Computed values

Interstitial Al in 3C-SiC (space group F-43m) was studied in DFT-HSE06 (remark: a lower state may be missing; a further charge may be stable; this method missed its lab check), where its highest thermodynamically stable charge state equals 3 e and its lower end of the stable charge-state range equals 0.00 e.
Within ωB97M-V//ωB97X-D3(BJ), gaseous Sb(OH)3 (name: trihydroxoantimony) is found to have a Sb 5p character of the excess-electron orbital in the relaxed anion of 77 %, an O 2p character of the excess-electron orbital in the relaxed anion of 20 % and a root-mean-square (RMS) radius of the orbital occupied by the extra electron in the geometry-optimized anion of 1.9 Å.
a threefold-coordinated Si atom (Si_2O≡Si•) near the interface of La-doped HfO2/SiO2 on Si(001) (0.5 Å below the upper SiO2/Si(001) interface (interface 1), in the Si) was studied in DFT-HSE06 (remark: one site in one model), where its net spin magnetic moment in charge state +1 equals 0.00 Bohr magnetons, its nearest-neighbor distance of the Si atom, to O, charge state +1 equals 1.607 Å and its partial charge of the silicon atom from intrinsic atomic orbitals, charge state +1 equals 0.86 e.
Within LAK ΔSCF on r2SCAN geometries, an O atom (bonded to 2 Hf at 2.11 to 2.36 Å and 3 Ti at 2.12 to 2.38 Å; 1.4 Å outside the electrode's outer plane) in a stack of metal-insulator-metal stack of monoclinic (001) HfO2 with (111) TiN electrodes (remark: atoms' shifts narrowly missed their lab check; one small model of the interface; the oxide's binding energies are probably too high) is found to have a Fermi-level-referenced O 1s binding energy (calibrated with one measured line) of 531.62 eV.
Within r2SCAN+rVV10//rev-vdW-DF2, solid Si3O2Cl8 (SMILES Cl[Si](Cl)(Cl)O[Si](Cl)(Cl)O[Si](Cl)(Cl)Cl) (crystalline molecular solid, Pnma symmetry, primitive-cell Z = 4) (remark: the same calculation in rev-vdW-DF2 missed its lab check on differences between like compounds; melting and decomposition are ignored; a very soft mode may overstate the entropy and pressure) is found to have a vapour pressure at 0 °C expressed as log₁₀(p/Pa) of -0.3, a vapour pressure at 25 °C expressed as log₁₀(p/Pa) of 1.1, a vapour pressure at 50 °C expressed as log₁₀(p/Pa) of 2.3, a vapour pressure at 100 °C expressed as log₁₀(p/Pa) of 4.2 and a T_sub at a vapor pressure of 1 Torr of 319 K.
the gas-phase dissociative ionization e⁻ + WCl3(NH2) → WCl3⁺ + NH2 + 2 e⁻ was studied in PBE0-D3(BJ)//ωB97X-D3(BJ) (remark: not checked against measurements; a ground state's spin is unsure), where its thermochemical threshold at 0 K equals 11.77 eV.
Within CCSD(T)//ωB97X-D3(BJ), gaseous CHF2Cl (name: chlorodifluoromethane) (remark: not checked against measurements; not a one-electron transition, so may not be a spectrum's first strong band) is found to have a vertical photodetachment energy of the anion (loosely associated fragments) of 4.13 eV.
a free-standing (-101) film of 8 cation layers cut from monoclinic (P21/c) ZrO2 (with 1 H2O taken up on each face per 35 Å² cell) was studied in r2SCAN+rVV10 (remark: this method missed its lab check), where its surface energy (mean of both faces, relative to the crystal and free H2O at 0 K) equals 0.87 J m-2 and its E_ads per H2O on the clean slab (negative if exothermic) equals -1.734 eV.